Calculated properties

Calculations on tungsten(VI) oxytetrafluoride (WOF4) (space group C2/c, no. 15) with r²SCAN+rVV10 yield a mean distance between the tungsten site and the 5 closest atoms of 1.829 Å.